Computed values

crystal & symmetry & case & theory & remark & result \\
\hline
trigonal Sr$_3$Ga$_3$Ge$_2$TaO$_{14}$ & P321, No. 150 & In at the Ge position (In$_\text{Ge}$), 1/4 substitution & r²SCAN & - & substitution energy E$_{sub}$ 4.3 eV \\
rhombohedral GaS & R-3m, No. 166 & Mo at the Ga position (Mo$_\text{Ga}$), 1/14 substitution & r2SCAN+D3(BJ)-ATM & - & total spin moment m$_s$ of the cell 1 μ_B; maximum atom-resolved spin moment 0.679 μ_B \\
(100)-oriented tetragonal AlIn$_4$P$_4$As surface & I-4m2, No. 119 & d$_{slab}$ = 8.3 Å & DFT-LDA & - & conduction band minimum below the vacuum level 4.2 eV \\
RhFeTa$_4$ & - & (101)-cut slab, ≈8-Å-thick layer & GGA-PBEsol & - & DOS within ~0.2 eV of E$_F$ 1.143 states/eV per atom \\
monoclinic Al$_4$Cu$_2$Co & Cm, No. 8 & - & EAM (force field) & - & B$_0$ 96 GPa \\
(110)-oriented monoclinic Ni$_4$PdFe surface & C2/m, No. 12 & d$_{slab}$ = 12.8 Å & HSE & doubtful: it includes the strain energy of another functional's geometry & specific surface energy 1.7 J m-2 \\
(110)-oriented tetragonal NiB surface & I4$_1$/amd, No. 141 & d$_{slab}$ = 6.2 Å & r²SCAN & - & specific surface energy 1.6 J m-2 \\
rhombohedral Ga$_4$RhRu$_2$Sc & R-3m, No. 166 & - & HSE & - & DOS within ~0.4 eV of E$_F$ 0.229 states/eV per atom \\
Cs2PdHgCl6 & I4/mmm & (100) surface, 3.7 Å film & PET-OMAD-S+D3(BJ) (machine-learned potential) & - & specific surface energy 0.3 J m-2 \\
A15 AlV$_3$ & - & Nb at the Al position (Nb$_\text{Al}$), 12.5% Nb substitution & GGA-PBEsol & - & DOS within ~0.4 eV of E$_F$ 1.355 states/eV per atom \\
Cs2Li3At5 & C2/m & (010) surface, 7.2 Å film & HSEsol & doubtful: it includes the strain energy of another functional's geometry & specific surface energy 0.1 J m-2 \\
tetragonal Nb$_2$Ti$_3$ZrSb$_2$ & I4mm, No. 107 & - & PET-OMat-S (machine-learned potential) & - & polycrystalline shear wave velocity 2.609 km s⁻¹; Debye characteristic temperature from elastic data 325.5 K \\
monoclinic AlZnPS & Cm, No. 8 & - & DD-RSH-CAM & - & computed band gap 3.2 eV \\
tetragonal Pt$_2$YB$_2$C & I4/mmm, No. 139 & neutral C self-interstitial (C$_\text{i}$), 30-atom simulation cell & r²SCAN & - & DOS within ~0.4 eV of E$_F$ 0.246 states/eV per atom \\
cubic Ta$_2$Ca$_2$O$_7$ & Fd-3m, No. 227 & Zn at the Ca position (Zn$_\text{Ca}$), 1/8 substitution & HSE & - & computed largest spacing between adjacent energy levels near the Fermi level 4.051 eV; computed E$_{LUMO}$ − E$_{HOMO}$ 4.051 eV \\
Al$_3$NiSc$_3$Si$_2$ & - & (10-10)-cut slab, thickness t ≈ 11 Å (ordered-cell indices) & WC & - & workfunction 3.1 eV \\